Simulation summary

We ran DFT-r2SCAN on an O self-interstitial (O$_\text{i}$) in IGZO (space group P2/m) (Ga and Zn ordered in rows, charge +1, C1 but nearly Cs symmetry, local vibrational mode: the only one, mainly a stretch of O-O) and found that its kinetic energy distribution (KED) fraction for the O atom in the defect is 0.49 and its normalised kinetic energy distribution (KED) weight in the mode for a neighbouring O atom 1.34 Å away from the defect's O is 0.49.
We ran scalar-relativistic r2SCAN on a two-atom system of uncharged Na and Sr in free space (lowest electronic state found) and found that its E(next) − E(lowest) for the electron configurations found at R = 0.25 Å is 0.17 eV, its E(next) − E(lowest) for the electron configurations found at R = 0.6 Å is 0.19 eV, its E(next) − E(lowest) for the electron configurations found at R = 0.7 Å is 0.65 eV, its E(next) − E(lowest) for the electron configurations found at R = 0.8 Å is 0.01 eV, its E(next) − E(lowest) for the electron configurations found at R = 0.9 Å is 0.53 eV and its E(next) − E(lowest) for the electron configurations found at R = 1 Å is 0.63 eV.